Relaxed structures from a DFT study of these cases:
- an N vacancy with added H near the interface of Si3N4 on the polar faces of Al0.25Ga0.75N
- an N vacancy near the interface of Si3N4 on the polar faces of Al0.25Ga0.75N

They can include metastable forms and reference structures, such as a clean host or a free molecule. Learned potentials proposed many of the starting structures, and made any amorphous part.

A periodic cell (Al20Ga55H22N145Si50, charge +2), relaxed in r2SCAN:
292
Lattice="11.4786 0 0 -0.4415 11.4701 0 -0.3003 -0.2072 23.7841" pbc="T T T"
N 10.124 1.199 0.413
N 0.081 6.593 0.525
N 6.678 2.09 0.591
N 0.791 3.432 0.677
N 9.181 4.423 0.659
N 1.659 0.436 0.836
N 6.184 5.13 0.802
N 3.172 5.784 0.845
N 2.134 8.88 0.815
N 10.575 9.703 0.786
N 4.289 11.046 0.785
N 4.053 2.714 0.874
N 8.346 7.439 0.905
N 5.26 8.076 0.903
N 7.439 10.499 0.982
Ga 8.726 2.528 1.138
Al 0.398 1.659 1.292
Ga 2.636 4.051 1.306
Ga 11.024 4.823 1.341
Ga 1.834 7.016 1.34
Ga 10.195 7.872 1.319
Al 9.241 10.969 1.297
Ga 6.467 0.276 1.441
Ga 3.359 0.919 1.416
Al 0.861 10.202 1.365
Ga 7.931 5.66 1.488
Al 4.79 6.324 1.455
Ga 7 8.678 1.529
Ga 3.888 9.313 1.52
Ga 5.72 3.434 1.693
N 8.731 2.508 3.135
N 0.351 1.748 3.206
N 9.225 10.936 3.203
N 6.52 0.251 3.348
N 2.594 4.047 3.296
N 10.984 4.82 3.25
N 1.762 7.099 3.327
N 10.132 7.847 3.27
N 0.876 10.09 3.276
N 3.484 0.966 3.36
N 7.852 5.578 3.384
N 4.837 6.341 3.363
N 6.957 8.635 3.433
N 3.901 9.329 3.426
N 5.701 3.37 3.524
Ga 1.679 0.447 3.916
Ga 10.09 1.246 3.893
Ga 0.829 3.508 3.922
Ga 9.217 4.283 3.917
Al 3.051 5.814 3.911
Ga 10.566 9.659 3.913
Ga 7.017 2.011 4.005
Ga 3.873 2.758 4.004
Ga -0.013 6.594 3.961
Ga 8.362 7.382 3.986
Al 5.225 8.097 4.021
Al 2.137 8.853 3.982
Ga 7.459 10.45 3.967
Ga 4.328 11.157 4.039
Al 6.12 5.132 4.054
N 10.092 1.24 5.844
N 3.005 5.837 5.828
N 1.694 0.464 5.873
N 6.996 1.96 5.929
N 3.894 2.757 5.928
N 0.787 3.543 5.875
N 9.259 4.292 5.862
N 6.119 5.073 5.904
N -0.024 6.554 5.907
N 8.347 7.375 5.908
N 5.196 8.138 5.89
N 2.162 8.851 5.878
N 10.541 9.661 5.857
N 7.418 10.468 5.905
N 4.37 11.139 5.975
Ga 0.383 1.743 6.542
Ga 8.776 2.504 6.526
Ga 2.567 4.055 6.533
Al 10.993 4.798 6.5
Ga 7.899 5.57 6.51
Ga 4.768 6.336 6.541
Al 1.724 7.092 6.483
Ga 10.129 7.88 6.525
Ga 6.981 8.651 6.514
Al 3.891 9.37 6.523
Ga 0.834 10.147 6.547
Ga 9.214 10.925 6.529
Al 6.546 0.212 6.552
Ga 3.45 0.969 6.572
Ga 5.668 3.275 6.55
N 6.534 0.215 8.442
N 10.995 4.787 8.395
N 7.838 5.555 8.434
N 1.728 7.094 8.369
N 6.946 8.629 8.448
N 3.921 9.332 8.408
N 3.422 1.004 8.523
N 0.416 1.701 8.509
N 8.761 2.503 8.455
N 5.631 3.286 8.495
N 2.61 4.007 8.482
N 4.823 6.32 8.485
N 10.113 7.912 8.461
N 0.848 10.194 8.512
N 9.212 10.918 8.477
Ga 9.208 4.312 9.035
Ga -0.037 6.6 9.023
Ga 8.321 7.365 9.018
Al 5.22 8.095 9.039
Ga 10.091 1.234 9.114
Ga 6.981 1.998 9.102
Al 3.898 2.758 9.113
Ga 0.84 3.515 9.134
Al 6.111 5.036 9.055
Ga 3.017 5.815 9.102
Ga 2.152 8.856 9.112
Ga 7.43 10.41 9.091
Ga 4.306 11.134 9.076
Al 1.716 0.456 9.168
Ga 10.56 9.695 9.186
N 6.127 5 10.946
N -0.02 6.639 10.943
N 8.341 7.383 10.923
N 5.205 8.085 10.922
N 3.901 2.764 11.01
N 9.195 4.309 10.953
N 2.96 5.836 11.046
N 7.427 10.41 11.048
N 4.258 11.048 11.012
N 1.687 0.455 11.092
N 10.068 1.292 11.055
N 7.036 1.977 11.069
N 0.816 3.491 11.132
N 2.174 8.804 11.077
N 10.555 9.754 11.202
Ga 10.966 4.865 11.528
Ga 6.46 0.163 11.6
Al 8.784 2.575 11.584
Ga 5.669 3.229 11.64
Ga 7.86 5.619 11.58
Ga 4.78 6.266 11.564
Ga 10.096 7.901 11.6
Ga 6.978 8.595 11.567
Al 3.921 9.264 11.612
Ga 3.474 0.968 11.718
Al 0.351 1.703 11.66
Al 1.665 7.07 11.676
Ga 2.6 4.052 11.794
Ga 9.127 11.022 11.759
Ga 0.939 10.117 11.864
H 0.234 1.495 13.239
H 3.735 1.129 13.302
N 6.076 -0.006 13.433
N 8.928 2.94 13.391
N 10.786 5.198 13.453
N 8.065 5.767 13.494
N 4.994 6.095 13.465
N 1.386 7.153 13.548
N 9.983 7.817 13.494
N 6.964 8.277 13.455
N 4.045 8.686 13.561
N 5.565 3.133 13.742
N 2.949 4.248 13.677
N 9.003 -0.006 13.809
N 1.57 9.841 13.816
H -0.021 4.534 13.87
Si 9.137 4.562 13.932
H 4.256 9.621 13.949
H 6.538 3.378 13.962
Si 8.384 7.411 13.998
Si 5.473 7.608 14.042
Si -0.221 6.839 14.108
Si 4.55 4.642 14.227
H 0.431 2.646 14.288
Si 2.37 8.347 14.317
Si 5.578 1.331 14.45
H 9.305 10.969 14.355
Si 6.94 11.175 14.494
Si 8.815 1.716 14.57
N 0.539 3.379 15.003
Si 2.162 3.875 15.132
Si 0.894 10.614 15.11
N 7.237 1.376 15.161
N 1.517 0.813 15.424
N 10.663 10.649 15.523
N 9.191 4.322 15.603
N 8.45 7.85 15.709
N 4.636 0.453 15.797
N 10.072 1.834 15.776
N 3.346 2.72 15.761
N 5.665 7.641 15.758
N 6.571 10.166 15.803
N -0.385 6.789 15.865
Si 10.604 3.455 16.017
N 4.699 4.813 15.973
N 2.784 8.051 16.015
Si -0.122 0.807 16.131
Si 3.009 1.16 16.206
H 9.042 5.125 16.198
N 1.944 5.233 16.26
Si 7.015 8.569 16.287
Si 9.8 7.585 16.728
Si 4.345 7.921 16.745
N 1.278 10.031 16.757
Si 5.24 10.843 16.776
Si 4.521 3.329 16.868
H 6.392 2.043 16.957
Si 0.497 5.753 16.997
Si 3.428 5.369 17.071
Si -0.375 10.196 17.138
N 4.232 9.56 17.417
N 11.065 4.206 17.464
Si 2.492 9.171 17.468
N 5.679 2.355 17.627
H 6.785 6.056 17.693
N 10.3 8.907 17.778
N -0.162 0.31 17.861
N 2.614 1.31 17.891
N 9.392 6.44 17.929
N 6.817 0.094 18.048
N 4.027 6.691 17.955
N 7.056 8.732 18.007
N 3.483 3.983 18.106
H 1.94 0.627 18.217
H 8.777 2.145 18.307
N 0.611 6.743 18.449
Si 7.921 6.012 18.627
Si 7.341 10.324 18.717
N 9.586 2.199 18.925
Si 2.647 2.718 18.862
Si 10.039 3.881 18.877
Si 5.907 1.24 19.015
Si 10.289 0.667 19.226
N 8.332 4.437 19.166
Si 10.56 6.513 19.204
N 2.084 8.886 19.226
N 8.937 10.639 19.316
Si 10.098 9.293 19.467
Si 6.471 8.104 19.565
Si 4.231 6.289 19.661
Si 1.593 7.29 19.804
N 4.905 -0.01 19.856
N 1.248 3.016 19.87
N 10.892 4.975 19.919
N 5.404 4.933 20.06
N 2.545 5.861 20.148
N 7.496 6.86 20.105
N 4.862 7.905 20.131
N 3.706 2.396 20.175
N 9.914 7.771 20.163
N 6.587 9.742 20.16
N 6.389 2.488 20.264
Si 7.117 4.078 20.273
Si 1.087 4.66 20.434
N -0.055 9.921 20.432
Si 1.674 10.118 20.495
Si 4.923 3.391 20.576
Si 4.742 9.714 20.641
N 2.085 0.404 20.687
Si 3.747 0.817 20.79
N 10.835 0.901 20.942
Si 0.921 1.671 21.023
H -0.456 10.709 20.955
Si 8.714 7.377 21.307
N 0.713 7.348 21.435
H 0.139 8.192 21.408
N 3.111 9.881 21.558
H 7.435 0.86 21.817
Si 7.222 10.035 21.758
N 8.251 0.259 21.955
N 7.384 4.378 22.014
N 0.769 4.736 22.152
N 9.576 6.037 22.217
N 8.221 8.741 22.171
Si 9.676 1.239 22.291
N 9.945 3.02 22.31
N 5.516 9.997 22.275
N 4.348 0.893 22.4
N 4.785 3.64 22.39
H 5.493 6.239 22.403
Si -0.127 6.196 22.499
H 3.856 4.038 22.593
Si 0.236 3.206 22.717
Si 8.972 4.439 22.668
Si 5.965 4.919 22.839
Si 4.075 10.7 22.828
Si 4.861 2.122 23.379
H 10.214 9.465 23.546
H 1.931 8.656 23.578
H 7.993 7.394 23.675
H 4.977 7.952 23.668
H 6.943 10.221 23.778

A periodic cell (Al20Ga55H22N145Si50, charge +1, net moment 1 μB), relaxed in r2SCAN:
292
Lattice="11.4786 0 0 -0.4415 11.4701 0 -0.3003 -0.2072 23.7841" pbc="T T T"
H 7.221 10.433 0.003
N 10.119 1.195 0.41
N 6.662 2.066 0.617
N 0.076 6.66 0.55
N 0.8 3.419 0.745
N 9.114 4.409 0.698
N 1.65 0.431 0.844
N 6.145 5.114 0.814
N 2.128 8.894 0.833
N 10.56 9.716 0.799
N 4.282 11.036 0.791
N 4.04 2.697 0.891
N 3.135 5.809 0.914
N 8.329 7.43 0.916
N 5.249 8.071 0.913
N 7.427 10.498 0.99
Ga 8.656 2.522 1.129
Al 0.389 1.652 1.298
Ga 2.65 4.05 1.284
Ga 10.968 4.871 1.321
Ga 10.174 7.887 1.325
Al 9.226 10.976 1.3
Ga 6.451 0.282 1.445
Ga 3.356 0.92 1.412
Ga 1.812 7.039 1.375
Al 0.85 10.204 1.375
Ga 7.873 5.651 1.493
Al 4.776 6.313 1.453
Ga 6.987 8.677 1.529
Ga 3.883 9.311 1.527
Ga 5.703 3.415 1.69
N 8.717 2.502 3.146
N 0.338 1.742 3.216
N 10.966 4.832 3.249
N 9.212 10.937 3.211
N 2.587 4.043 3.302
N 10.114 7.854 3.281
N 0.863 10.09 3.289
N 6.508 0.244 3.361
N 3.472 0.959 3.368
N 7.834 5.579 3.398
N 4.83 6.342 3.375
N 1.742 7.109 3.361
N 6.945 8.635 3.438
N 3.891 9.326 3.438
N 5.688 3.364 3.532
Ga 1.669 0.449 3.917
Ga 10.075 1.249 3.894
Ga 0.818 3.515 3.902
Ga 9.203 4.282 3.908
Al 3.041 5.812 3.897
Ga 10.552 9.661 3.916
Ga 7.004 2.009 4.006
Ga 3.861 2.756 4.001
Ga -0.032 6.596 3.966
Ga 8.347 7.379 3.986
Al 5.215 8.092 4.024
Al 2.126 8.857 3.993
Ga 7.446 10.448 3.967
Ga 4.318 11.155 4.042
Al 6.106 5.126 4.055
N 2.998 5.836 5.829
N 1.686 0.464 5.88
N 10.084 1.238 5.851
N 6.988 1.957 5.936
N 3.886 2.753 5.933
N 0.777 3.543 5.871
N 9.251 4.291 5.864
N 6.111 5.069 5.911
N -0.035 6.555 5.917
N 8.338 7.375 5.915
N 5.19 8.137 5.897
N 2.155 8.854 5.891
N 10.534 9.661 5.865
N 7.412 10.465 5.912
N 4.363 11.137 5.983
Ga 0.376 1.746 6.536
Ga 8.768 2.504 6.524
Ga 5.66 3.271 6.547
Ga 2.558 4.054 6.523
Al 10.984 4.796 6.496
Ga 7.892 5.567 6.506
Ga 4.759 6.333 6.538
Al 1.718 7.09 6.479
Ga 10.12 7.88 6.526
Ga 6.975 8.65 6.514
Al 3.886 9.369 6.526
Ga 0.826 10.149 6.549
Ga 9.207 10.925 6.53
Al 6.54 0.211 6.553
Ga 3.443 0.968 6.571
N 6.532 0.213 8.445
N 10.992 4.785 8.396
N 7.836 5.553 8.435
N 1.726 7.092 8.369
N 3.919 9.33 8.413
N 3.419 1.001 8.527
N 0.413 1.7 8.509
N 8.759 2.502 8.456
N 5.628 3.284 8.498
N 2.607 4.005 8.48
N 4.821 6.318 8.487
N 10.11 7.911 8.465
N 6.944 8.627 8.452
N 0.844 10.192 8.517
N 9.21 10.917 8.481
Ga 9.206 4.311 9.033
Ga -0.039 6.598 9.02
Ga 8.319 7.362 9.017
Al 5.219 8.093 9.038
Ga 10.089 1.233 9.111
Ga 6.979 1.997 9.099
Al 3.895 2.757 9.11
Ga 0.838 3.514 9.13
Al 6.109 5.034 9.052
Ga 3.015 5.812 9.097
Ga 2.15 8.854 9.11
Ga 7.428 10.408 9.091
Ga 4.303 11.133 9.076
Al 1.713 0.454 9.166
Ga 10.558 9.693 9.186
N 6.13 4.997 10.945
N -0.017 6.636 10.943
N 8.344 7.379 10.924
N 5.209 8.083 10.922
N 3.902 2.761 11.007
N 9.197 4.307 10.952
N 2.963 5.835 11.043
N 7.43 10.408 11.05
N 4.26 11.046 11.013
N 1.685 0.452 11.09
N 10.07 1.291 11.054
N 7.039 1.976 11.068
N 0.818 3.489 11.13
N 2.178 8.802 11.076
N 10.557 9.751 11.205
Ga 10.969 4.862 11.526
Ga 6.462 0.163 11.598
Al 8.787 2.574 11.581
Ga 5.67 3.226 11.636
Ga 7.862 5.616 11.582
Ga 4.783 6.265 11.56
Ga 10.1 7.896 11.601
Ga 6.983 8.592 11.567
Al 3.925 9.263 11.611
Ga 3.473 0.966 11.718
Al 0.352 1.702 11.657
Al 1.669 7.067 11.675
Ga 2.604 4.051 11.791
Ga 9.13 11.02 11.758
Ga 0.943 10.114 11.864
H 0.235 1.497 13.237
H 3.714 1.12 13.296
N 6.09 0.001 13.431
N 8.94 2.938 13.388
N 10.796 5.193 13.451
N 8.075 5.762 13.497
N 5.005 6.096 13.46
N 1.396 7.148 13.547
N 9.993 7.811 13.495
N 6.977 8.274 13.454
N 4.057 8.684 13.559
N 5.577 3.132 13.737
N 2.959 4.253 13.67
N 9.018 -0.01 13.805
N 1.584 9.833 13.813
H -0.012 4.529 13.869
Si 9.148 4.559 13.934
H 6.551 3.38 13.951
Si 8.395 7.406 14.003
Si 5.485 7.607 14.043
H 4.264 9.618 13.951
Si -0.211 6.834 14.111
Si 4.56 4.644 14.222
H 0.447 2.646 14.288
Si 2.383 8.339 14.318
H 9.32 10.966 14.351
Si 5.603 1.336 14.458
Si 6.955 11.174 14.492
Si 8.835 1.714 14.567
N 0.555 3.38 15.003
Si 2.177 3.879 15.13
Si 0.912 10.609 15.107
N 7.259 1.376 15.158
N 1.538 0.808 15.41
N 10.681 10.648 15.516
N 9.207 4.316 15.605
N 3.368 2.724 15.744
N 8.463 7.842 15.712
N 4.657 0.456 15.79
N 10.094 1.831 15.768
N 5.681 7.642 15.755
N 6.588 10.167 15.798
N -0.374 6.781 15.864
Si 10.62 3.452 16.022
N 4.713 4.819 15.961
N 2.802 8.041 16.013
Si -0.1 0.805 16.124
Si 3.031 1.165 16.188
H 9.05 5.113 16.206
N 1.958 5.237 16.255
Si 7.03 8.571 16.288
Si 9.812 7.573 16.736
Si 4.365 7.914 16.75
N 1.292 10.023 16.752
Si 5.26 10.848 16.782
Si 4.543 3.335 16.86
H 6.417 2.05 16.96
Si 0.51 5.748 17.001
Si 3.443 5.374 17.067
Si -0.361 10.191 17.132
N 4.244 9.56 17.402
N 11.086 4.197 17.468
Si 2.509 9.162 17.46
N 5.694 2.36 17.618
H 6.815 6.042 17.696
N 10.31 8.906 17.77
N -0.144 0.308 17.852
N 2.628 1.316 17.864
N 9.414 6.428 17.939
N 6.827 0.101 18.047
N 4.054 6.685 17.957
N 7.066 8.74 18.003
N 3.496 3.987 18.087
H 1.987 0.615 18.207
H 8.755 2.156 18.369
N 0.622 6.741 18.444
Si 7.94 6.002 18.642
Si 7.347 10.33 18.722
N 9.61 2.198 18.921
Si 2.718 2.706 18.858
Si 10.057 3.881 18.888
Si 5.917 1.261 19.031
Si 10.3 0.663 19.213
N 8.367 4.438 19.189
Si 10.585 6.499 19.222
N 2.108 8.864 19.21
N 8.953 10.64 19.309
Si 10.112 9.287 19.461
Si 6.485 8.103 19.563
Si 4.272 6.253 19.673
Si 1.614 7.27 19.801
N 4.944 -0.052 19.859
N 1.334 2.996 19.907
N 10.946 4.953 19.928
N 3.831 2.337 20.091
N 5.428 4.899 20.059
N 2.567 5.846 20.128
N 7.512 6.87 20.1
N 4.88 7.896 20.127
N 9.925 7.771 20.157
N 6.608 9.735 20.164
N 6.463 2.462 20.26
Si 7.156 4.061 20.312
N -0.031 9.909 20.415
Si 1.153 4.65 20.457
Si 1.705 10.077 20.474
N 2.133 0.363 20.586
Si 4.759 9.699 20.648
Si 4.968 3.364 20.676
Si 3.792 0.788 20.77
N 10.877 0.91 20.935
Si 0.974 1.591 20.893
H -0.427 10.687 20.952
Si 8.72 7.391 21.309
N 0.725 7.342 21.422
H 0.152 8.184 21.387
N 3.118 9.853 21.559
H 7.493 0.872 21.686
Si 7.226 10.035 21.767
N 8.268 0.248 21.94
N 7.422 4.428 22.026
N 0.847 4.765 22.155
N 9.577 6.084 22.218
N 8.236 8.755 22.177
Si 9.683 1.216 22.299
H 1.063 2.188 22.32
N 9.89 2.98 22.281
N 5.519 9.996 22.28
N 4.298 0.876 22.407
N 4.865 3.57 22.377
H 5.483 6.204 22.427
Si -0.133 6.198 22.518
Si 9.002 4.476 22.715
Si 5.912 4.852 22.826
Si 4.068 10.696 22.834
Si -0.046 3.548 22.921
Si 4.814 2.171 23.332
H 1.921 8.653 23.598
H 10.197 9.47 23.56
H 7.974 7.368 23.685
H 4.964 7.933 23.677

A periodic cell (Al20Ga55H22N145Si50, charge +1, net moment 1 μB), relaxed in r2SCAN:
292
Lattice="11.4786 0 0 -0.4415 11.4701 0 -0.3003 -0.2072 23.7841" pbc="T T T"
H 7.328 10.319 0.02
N 10.196 1.179 0.431
N 0.084 6.602 0.534
N 0.786 3.432 0.688
N 9.208 4.419 0.682
N 7.033 1.989 0.789
N 6.166 5.064 0.79
N 2.165 8.89 0.826
N 10.605 9.68 0.804
N 4.338 11.074 0.805
N 1.701 0.428 0.861
N 3.978 2.726 0.92
N 3.147 5.793 0.918
N 8.351 7.39 0.924
N 5.276 8.042 0.919
N 7.494 10.422 1.009
Ga 8.786 2.496 1.234
Al 0.43 1.649 1.294
Ga 11.021 4.822 1.348
Ga 10.192 7.852 1.325
Al 9.276 10.957 1.303
Ga 6.573 0.286 1.432
Ga 3.41 0.905 1.44
Ga 2.607 4.073 1.376
Ga 1.835 7.036 1.354
Al 0.888 10.197 1.376
Ga 5.801 3.229 1.47
Ga 7.903 5.598 1.476
Al 4.803 6.269 1.454
Ga 7.018 8.633 1.547
Ga 3.935 9.323 1.506
N 0.39 1.736 3.225
N 8.827 2.509 3.247
N 9.258 10.928 3.222
N 11.012 4.82 3.269
N 10.143 7.835 3.285
N 0.898 10.083 3.292
N 6.559 0.207 3.377
N 3.517 0.951 3.384
N 5.718 3.329 3.403
N 2.6 4.045 3.353
N 7.869 5.551 3.389
N 4.854 6.322 3.374
N 1.77 7.106 3.353
N 3.926 9.315 3.427
N 6.978 8.608 3.455
Ga 1.713 0.442 3.913
Ga 10.134 1.233 3.925
Ga 7.042 2.006 3.95
Ga 0.842 3.497 3.937
Ga 9.248 4.278 3.939
Al 3.067 5.813 3.903
Ga 10.585 9.646 3.912
Ga 3.932 2.758 3.969
Al 6.127 5.067 3.993
Ga 0.004 6.589 3.965
Ga 8.372 7.348 3.981
Al 5.243 8.072 4.016
Al 2.163 8.851 3.982
Ga 7.486 10.43 3.967
Ga 4.372 11.141 4.032
N 3.018 5.83 5.837
N 1.714 0.453 5.885
N 10.122 1.219 5.882
N 7.014 1.949 5.915
N 3.917 2.747 5.92
N 0.799 3.531 5.901
N 9.28 4.291 5.894
N 6.131 5.043 5.875
N -0.008 6.544 5.924
N 8.361 7.357 5.916
N 5.211 8.121 5.896
N 2.181 8.843 5.888
N 10.561 9.644 5.869
N 7.444 10.448 5.921
N 4.39 11.123 5.985
Al 6.568 0.204 6.531
Ga 0.405 1.729 6.548
Ga 8.789 2.491 6.508
Ga 5.69 3.253 6.528
Ga 2.589 4.041 6.511
Al 11.008 4.79 6.509
Ga 7.902 5.552 6.494
Ga 4.789 6.313 6.515
Al 1.74 7.083 6.477
Ga 10.141 7.865 6.519
Ga 6.997 8.637 6.501
Al 3.91 9.358 6.516
Ga 0.852 10.137 6.539
Ga 9.234 10.908 6.531
Ga 3.474 0.959 6.552
N 6.548 0.205 8.437
N 11.006 4.78 8.411
N 7.84 5.544 8.433
N 1.738 7.083 8.376
N 6.954 8.616 8.449
N 3.93 9.32 8.411
N 3.433 0.993 8.522
N 0.429 1.691 8.525
N 8.772 2.492 8.454
N 5.642 3.274 8.494
N 2.622 3.995 8.483
N 4.833 6.305 8.481
N 10.12 7.901 8.466
N 0.858 10.183 8.516
N 9.224 10.905 8.489
Ga 9.212 4.302 9.02
Al 6.118 5.024 9.042
Ga -0.029 6.593 9.017
Ga 8.327 7.352 9.004
Al 5.229 8.081 9.023
Ga 10.099 1.225 9.105
Ga 6.993 1.987 9.082
Al 3.91 2.744 9.092
Ga 0.849 3.506 9.12
Ga 3.028 5.802 9.083
Ga 2.161 8.848 9.101
Ga 7.439 10.398 9.076
Ga 4.319 11.124 9.056
Al 1.728 0.444 9.16
Ga 10.57 9.683 9.176
N 9.195 4.303 10.947
N 6.129 4.993 10.947
N -0.019 6.633 10.945
N 8.341 7.375 10.918
N 5.205 8.072 10.916
N 3.907 2.751 11.007
N 7.43 10.401 11.043
N 4.263 11.036 11.003
N 1.689 0.445 11.091
N 10.072 1.287 11.056
N 7.04 1.968 11.065
N 0.82 3.486 11.135
N 2.964 5.822 11.054
N 2.175 8.793 11.076
N 10.558 9.745 11.201
Ga 10.962 4.86 11.518
Ga 4.787 6.261 11.548
Ga 6.465 0.153 11.585
Al 8.786 2.569 11.573
Ga 5.678 3.22 11.613
Ga 7.866 5.615 11.569
Ga 10.092 7.895 11.592
Ga 6.978 8.588 11.553
Al 3.921 9.256 11.596
Ga 3.477 0.946 11.705
Al 0.353 1.695 11.651
Ga 2.607 4.03 11.742
Al 1.662 7.062 11.67
Ga 9.13 11.014 11.745
Ga 0.936 10.107 11.854
H 0.241 1.522 13.235
H 3.718 1.123 13.286
N 6.085 -0.005 13.421
N 8.913 2.943 13.384
N 10.761 5.204 13.444
N 6.949 8.276 13.445
N 8.042 5.769 13.494
N 4.971 6.099 13.467
N 9.967 7.815 13.488
N 1.384 7.126 13.551
N 4.031 8.684 13.553
N 2.979 4.23 13.703
N 9.007 -0.01 13.802
N 5.571 3.132 13.757
N 1.545 9.818 13.814
H 6.554 3.365 13.949
H -0.052 4.536 13.863
Si 9.118 4.564 13.93
H 4.237 9.62 13.942
Si 8.368 7.415 14.002
Si 5.458 7.626 14.045
Si -0.242 6.839 14.11
H 0.434 2.669 14.282
Si 4.607 4.645 14.255
Si 2.359 8.34 14.322
Si 5.61 1.326 14.444
H 9.312 10.968 14.35
Si 6.948 11.167 14.487
Si 8.821 1.713 14.557
N 0.519 3.412 14.992
Si 0.875 10.602 15.107
N 7.248 1.372 15.151
Si 2.108 3.943 15.174
N 1.507 0.81 15.388
N 10.649 10.652 15.519
N 9.171 4.328 15.601
N 8.43 7.861 15.709
N 4.625 0.498 15.766
N 10.079 1.845 15.752
N 3.285 2.783 15.756
N 5.648 7.656 15.754
N 6.554 10.177 15.798
N -0.407 6.805 15.86
Si 10.583 3.468 16.025
N 4.706 4.835 15.98
N 2.772 8.054 16.012
Si -0.133 0.807 16.127
Si 2.994 1.174 16.161
H 9.014 5.127 16.201
N 1.931 5.294 16.253
Si 6.998 8.583 16.3
Si 9.777 7.597 16.739
N 1.257 10.03 16.749
Si 4.332 7.946 16.75
Si 5.234 10.877 16.785
Si 4.525 3.364 16.88
H 6.389 2.066 16.959
Si 0.469 5.784 17.011
Si 3.417 5.411 17.08
Si -0.394 10.202 17.145
N 4.203 9.593 17.383
N 11.069 4.224 17.455
Si 2.471 9.185 17.483
N 5.648 2.36 17.602
H 6.796 6.062 17.675
N 2.572 1.347 17.829
N 10.27 8.923 17.78
N -0.17 0.322 17.852
N 9.385 6.447 17.932
N 6.776 0.122 18.049
N 4.023 6.72 17.96
N 7.021 8.756 18.009
H 1.854 0.691 18.124
N 3.44 3.997 18.061
N 0.593 6.776 18.441
H 8.669 2.19 18.484
Si 7.909 6.016 18.636
Si 7.303 10.351 18.728
N 9.6 2.223 18.89
Si 2.654 2.717 18.863
Si 10.034 3.901 18.881
Si 5.85 1.278 19.05
Si 10.267 0.682 19.227
N 8.342 4.45 19.169
Si 10.552 6.524 19.221
N 2.068 8.901 19.223
N 8.91 10.66 19.302
Si 10.067 9.304 19.48
Si 6.456 8.123 19.585
Si 4.248 6.288 19.688
N 4.885 -0.046 19.846
Si 1.585 7.3 19.809
N 1.299 3.03 19.906
N 10.913 4.984 19.907
N 3.83 2.328 20.022
N 5.409 4.927 19.982
N 2.537 5.871 20.127
N 7.483 6.876 20.095
N 4.847 7.923 20.142
N 6.419 2.497 20.223
N 9.889 7.78 20.168
N 6.577 9.757 20.17
Si 7.128 4.066 20.286
N -0.08 9.926 20.433
Si 1.104 4.672 20.467
Si 1.652 10.138 20.498
N 2.04 0.429 20.611
Si 4.933 3.403 20.621
Si 4.719 9.738 20.671
Si 3.717 0.784 20.752
N 10.802 0.897 20.928
H -0.478 10.73 20.94
Si 0.879 1.682 21.035
Si 8.689 7.376 21.324
N 0.697 7.348 21.424
H 0.125 8.193 21.402
N 3.086 9.921 21.563
Si 7.202 10.068 21.772
N 8.249 0.264 22.017
N 7.368 4.405 22.005
N 0.736 4.741 22.164
N 9.561 6.042 22.221
N 8.184 8.748 22.164
Si 9.675 1.24 22.33
N 9.916 3.021 22.32
N 4.721 3.694 22.296
N 5.489 10.08 22.275
H 7.441 0.797 22.358
N 4.189 0.961 22.391
H 5.525 6.226 22.428
H 2.414 2.755 22.484
Si -0.148 6.197 22.511
Si 0.199 3.203 22.725
Si 8.935 4.432 22.69
Si 5.869 4.843 22.822
Si 4.06 10.817 22.848
Si 3.764 2.484 23
H 1.956 8.666 23.59
H 10.246 9.452 23.564
H 7.983 7.331 23.697
H 5.004 7.902 23.683
